Crystal, Symmetry, System, experimental value, Theory, Remark, Result
NiRuGe2, "P21, monoclinic", "(001) facet, 14.2 Å film", -, MACE-MPA-0 (machine-learned potential), -, surface energy σ 1.5 J m-2
Zr3Cu2Au2Pb2, Amm2, -, -, DFT (PBEsol), -, volume 19 Å^3/atom
HfZrSi2, "P21/m, monoclinic", -, -, DFT (LDA), -, density of states within about 0.4 eV of the Fermi energy 0.292 states/eV per atom
MgPbSeTe, R3m, "(11-20) surface, 4.3 Å film", -, DFT (LDA), -, E_vac − E_VBM 5.4 eV
MoReS2Te2, Imm2, "In substituting for Re, 1 in 4", -, revTPSS, doubtful: it includes the strain energy of another functional's geometry, substitution energy E_sub 1.4 eV
BP, -, "(110)-cut slab, about 8 Å thick", -, DFT (LDA), -, electron affinity (EA) 5.4 eV
ZrLi2TeO6, "R3, rhombohedral", "substitutional Hg impurity at the Li site (site 2 of 2), 1 in 8", -, DFT (r2SCAN), -, "a 5.274 Å; unit cell dimension c 13.93 Å; ⟨dNN⟩ (dopant site, 3-fold coordination) 2.160 Å; change in cell volume per atom 4.363 %"
W, -, "(001)-cut slab, about 8 Å thick, with Mo for the outermost W", -, DFT (PBEsol), -, density of states within about 0.2 eV of the Fermi energy 0.820 states/eV per atom
LaSbTe, "P4/nmm, tetragonal", -, -, DFT (PBEsol), doubtful, density of states within about 0.4 eV of the Fermi energy 0.221 states/eV per atom
VTaTe8, "P422, tetragonal", -, -, DFT (PBE), -, volume 30 Å^3/atom
Al3InPAs2Sb, Amm2, "neutral In-on-Al antisite (next to 2 As, 2 P and 2 Sb), 32-atom cell, from the pure elements", -, PET-OMat-S (machine-learned potential), -, defect formation energy 0.8 eV
BiPt2La2Sb, "P-4m2, tetragonal", -, -, DFT (LDA), -, volume 26 Å^3/atom
FeScCl6, "R3, rhombohedral", "two-dimensional crystal, 1 layer", -, rev-vdW-DF2, -, formation energy -1.5 eV atom⁻¹
PdSb2, "Pa-3, cubic", "(001) facet, 13.1 Å film", -, DFT (PBEsol), -, work function 4.5 eV
MnFeCo3Ni3, P4mm, -, -, DFT (PBEsol), -, density of states within about 0.4 eV of the Fermi energy 1.253 states/eV per atom; spin polarization P close to the Fermi level -2.37 %; largest atomic spin magnetic moment 2.641 Bohr magnetons
AlGaNa2O4, "Pc, monoclinic", "neutral Al-on-Ga antisite, 32-atom cell, from the pure elements", -, PBEsol+D3, doubtful: it includes the strain energy of another functional's geometry, defect formation energy -2.7 eV
RhRu11, "Amm2, orthorhombic", "neutral Ru vacancy defect (site 8 of 8), 36-atom cell", -, DFT (r2SCAN), -, average outward relaxation of the first-neighbor shell around the defect -0.003 Å; maximum atomic displacement in the host lattice 0.038 Å
GeSi5N8, Pm, "S substituting for N (site 8 of 8), 1 in 16", -, DFT (PBE), -, "a 7.887 Å; lattice parameter b 3.007 Å; unit cell dimension c 7.817 Å; ⟨dNN⟩ (dopant site, 3-fold coordination) 2.177 Å; change in cell volume per atom 4.992 %"
orthorhombic PtSi, "Pnma, orthorhombic", "(001) facet, 6.0 Å film", -, DFT (PBE), -, mean nearest-neighbor separation 2.426 Å; slab thickness d between the centres of the outermost atoms 4.904 Å; minimum interatomic distance 2.405 Å
Cd13K, "Fm-3c, cubic", "substitutional In impurity at the Cd site (12-fold site), 1 in 26", -, DFT (PBEsol), "doubtful: the k-mesh, or the interpolation on it, may be too coarse", density of states within about 0.4 eV of the Fermi energy 0.225 states/eV per atom
SrCaH4, Pmn21, "(100) surface, 9.3 Å film", -, DFT (PBE), -, E_vac − E_VBM 4.3 eV
zinc-blende AlAs, "F-43m, cubic", "substitutional Cd impurity at the Al site, 1 in 27", -, AM05, doubtful, M_tot per cell 0.000 Bohr magnetons; largest atomic spin magnetic moment 0.000 Bohr magnetons
In2SeS, "R3m, rhombohedral", "two-dimensional crystal, 1 layer", -, HSE06@PBE, -, calculated E_gap 2.5 eV
Al2CuCo, "Cmmm, orthorhombic", "(010) facet, 5.6 Å film", -, DFT (LDA), -, surface energy σ 2.2 J m-2
AgNO2, "Imm2, orthorhombic", "two-dimensional crystal, 1 layer", -, GLLB-SC, -, calculated lowest direct bandgap 3.113 eV
wurtzite LiF, "P63mc, hexagonal", "substitutional O impurity at the F site, 1 in 18", "undoped LiF (Fm-3m): band gap 13.7 eV (single crystal, optical absorption)", HSE06@PBE, -, calculated widest DOS gap near the Fermi level EF 4.248 eV; calculated HOMO-LUMO gap 3.763 eV; M_tot per cell 1 Bohr magnetons; largest atomic spin magnetic moment 0.496 Bohr magnetons
SnGeO4, "P-421m, tetragonal", "(001) facet, 12.2 Å film", -, DFT (r2SCAN), doubtful: it includes the strain energy of another functional's geometry, surface energy σ 2.6 J m-2
Al5SbP3As, P1, -, -, MACE-MPA-0 (machine-learned potential), -, volume 23 Å^3/atom
NbSiC2, "P63mc, hexagonal", "(10-10) facet, 8.3 Å film", -, DFT (PBEsol), -, surface energy σ 1.7 J m-2
Ti5Ge3, P63/mcm, "Zr substituting for Ti (15-fold site), 1 in 20", -, DFT (PBEsol), -, "a 7.515 Å; unit cell dimension c 5.162 Å; ⟨dNN⟩ (dopant site, 15-fold coordination) 3.053 Å; change in cell volume per atom 1.066 %"
Ga2B2N2SbAs, "Pm, monoclinic", -, -, rSCAN, -, density of states within about 0.4 eV of the Fermi energy 0.049 states/eV per atom
SnAl3Y2Si, "Cm, monoclinic", "(010) facet, 4.1 Å film", -, DFT (PBEsol), -, density of states within about 0.2 eV of the Fermi energy 0.646 states/eV per atom